[DFT (r2SCAN)] SrF2 in Fm-3m, fluorite-type structure, in shear on (111) along [11-2], other stresses relaxed (remark: past the first instability in r2SCAN): Sr-F bond length (most elongated bond of this type) under a shear strain of 24.5% = 2.699 Å, Sr-F bond length (most elongated bond of this type) under a shear strain of 28% = 2.746 Å, Sr-F bond length (most elongated bond of this type) under a shear strain of 31.5% = 2.835 Å, Sr-F bond length (most elongated bond of this type) under a shear strain of 32.4% = 2.864 Å, Sr-F bond length (most elongated bond of this type) under a shear strain of 33.2% = 2.918 Å, Sr-F bond length (most elongated bond of this type) under a shear strain of 35% = 3.028 Å